According to r2SCAN on HSE06 geometries, Y on Si's site in 4H-SiC in P63mc (4H polytype, charge 0, spin 1/2, on the quasi-cubic site of Si, about Cs symmetry, nucleus: C with 4 Si at 1.91 to 1.95 Å and 1 Y at 2.91 Å, 3.2 Å from the atom with the most spin) (remark: in a test radical the isotropic part was over 25% off the all-electron value) has a ¹³C isotropic hyperfine parameter a$_{iso}$ of 3.34 MHz and a dipolar ¹³C hyperfine coupling constant T (A∥ = a$_{iso}$ + 2T) of 3.24 MHz.
At the DD-PBE0 on HSE06 geometries level, substitutional N (NC) in diamond (C) (charge 0, spin 1/2, about C3v symmetry, nucleus: C with 4 C at 1.53 to 1.54 Å, 3.73 Å from the atom with the most spin, mean of 3 alike) shows a ¹³C isotropic hyperfine parameter a$_{iso}$ of 12.0 MHz, a dipolar ¹³C hyperfine coupling constant T (A∥ = a$_{iso}$ + 2T) of 1.11 MHz and a Voronoi spin population of the atom of 0.009 electrons.